Calculated properties

* otherwise hydrogen-terminated Si(110) surface, band of the wag of SiH2 bonded to Ge and Si (one mode per cell) at the reacting site after the step Si2H6(g) → Si2H5* + H* (at two bonded surface atoms (bare Ge and bare Ge)), 1.3 nm² surface cell: PBEsol (remark: not checked against measurements; the product may have lower forms; rough, from few k-points) infrared intensity (per cell, summed over both in-plane directions) 290 km/mol
* germanium (001) (clean, 2x1 reconstruction), band of the antisymmetric Si-H stretch of SiH2 bonded to Ge and Si (one mode per cell) at the reacting site after the step Si2H6(g) → Si2H5* + H* (at neighbouring atoms of two dimers in one row (bare Ge and bare Ge)), 2.6 nm² surface cell: PBEsol (remark: not checked against measurements; the product may have lower forms) infrared intensity (per cell, field normal to the surface) 0.0 km/mol